Calculations on an isolated sheet of Janus PtSSe (P3m1, trigonal) (1 layer) with LDA (remark: doubtful) yield an EA of 5.10 eV.

With HSE06@PBE, we obtain for the (110) surface of NaLiAl2Se4 (C2221) (13.2 Å film) an EA of 2.68 eV.

With LDA, we obtain for the (112̄0) rhombohedral InGaNAs surface (R3m, rhombohedral) (5.4 Å film) an EA of 4.68 eV.

Calculations on the (11-20) surface of Al5P2As3 (R3m) (8.0 Å film) with HSE03 yield an EA of 4.12 eV.

With PBE, we obtain for the (100) rutile tin dioxide surface (7.2 Å film) an EA of 6.41 eV. In experiments on SnO2 (P42/mnm), the electron affinity is 4.8 eV.

Calculations on the (11-20) surface of Al2PAs (R3m) (5.9 Å film) with LDA yield an EA of 5.24 eV.

Calculations on the (11-20) surface of w-BN (P63mc) (8.9 Å film) with PBE yield an EA of 2.79 eV. In experiments on BN (cubic, F-43m), the electron affinity is -0.3 eV.

With LDA, we obtain for the (112̄0) rhombohedral Zn₂SeTe surface (R3m, rhombohedral) (8.4 Å film) an EA of 3.68 eV.

With PW91, we obtain for the (100) monoclinic Ga₂Al₃Sb₅ surface (C2, monoclinic) (9.7 Å film) an EA of 3.95 eV.

Calculations on the (100) surface of Zn3S2Se (Imm2) (3.8 Å film) with HSE06@PBE yield an EA of 2.80 eV.

With r2SCAN, we obtain for the (111) vacancy-ordered double perovskite cesium tellurium chloride surface (6.0 Å film) an EA of 3.19 eV.

Calculations on the (001) surface of beta-TaNO (P21/c) (10.1 Å film) with LAK yield an EA of 4.92 eV.

Calculations on the (010) monoclinic InGa₂AlP₄ surface (Cm, monoclinic) (7.8 Å film) with HSE06@PBE yield an EA of 3.50 eV.

With HSE06+D3(BJ), we obtain for the (112̄0) trigonal Cd₂SeTe surface (P3m1, trigonal) (4.4 Å film) an EA of 3.07 eV.

Calculations on an isolated sheet of In₃AlGa₂Se₆ with PBE (remark: doubtful) yield an EA of 3.83 eV.

With PBE+D3(BJ), we obtain for a sheet of Hf2ZrS6 (R-3) (2 layers) an EA of 5.27 eV.

With r2SCAN, we obtain for the (110) double perovskite BYNO surface (11.9 Å film) an EA of 2.46 eV.

With HSEsol, we obtain for the (110) β-thorium tetrachloride surface (14.9 Å film) (remark: doubtful: the k-points may have missed a band edge, or a crossing of bands) an EA of 3.87 eV.

With TPSS, we obtain for the (110) surface of SnGeSeTe (P4mm) (8.9 Å film) an EA of 3.86 eV.

With PBE, we obtain for the (010) monoclinic AlGa₅As₆ surface (Cm, monoclinic) (18.3 Å film) an EA of 4.15 eV.

With PBEsol0, we obtain for the (001) face of stishovite (silica) (8.0 Å film) an EA of 3.15 eV. When SiO2 (amorphous) is measured, the electron affinity is 0.9 eV (298 K).

With PBEsol, we obtain for a (11-20) film of Ge3C (about 7 Å thick) an EA of 4.35 eV.

Calculations on the (010) monoclinic MgCd₂ZnTe₄ surface (Cm, monoclinic) (9.2 Å film) with PW91 yield an EA of 3.76 eV.

With HSE03, we obtain for the (11-20) surface of wurtzite CdTe (P63mc) (9.2 Å film) an EA of 3.48 eV. As measured, CdTe (zinc blende, F-43m) has an electron affinity of 4.28 eV (300 K).